Computed values

TM run on Fe12SiGe3 in Pm-3m (remark: doubtful: it includes the strain energy of another functional's geometry) finished: ΔH_mix relative to Fe3Ge (Fm-3m) and Fe3Si (Fm-3m) = 2.229 meV per atom